Calculated properties

amorphous SiO2 with 4.1 OH/nm², band of the antisymmetric deformation of CH3 bonded to C (3 modes per cell) at the reacting site before the step O-H* + (O)2Hf(NEtMe)2* → (O)3Hf(NEtMe)* + HNEtMe (earlier: Hf(NEtMe)4 binds at O-H and loses NEtMe as HNEtMe, then the grafted group loses NEtMe as HNEtMe to another O-H), 1.5 nm² supercell / rev-vdW-DF2 (remark: not checked against measurements; one small patch, and a learned potential made the glass) / infrared intensity (per cell, field normal to the surface): 2.6 km/mol